Simulation summary

r2SCAN predicts that B20-type RhGe has a Wulff-averaged surface energy of 1.25 J m-2, a degree of flatness of the equilibrium particle shape of 1, an elongation ratio of the Wulff shape of 1, a sphericity (Wulff construction) of 0.95 and a formation energy at a particle size of 5 nm of -0.347 eV/atom.
r2SCAN gives the (112) surface of Sc3Pt7Si4 (C2/m) a WF of 4.53 eV.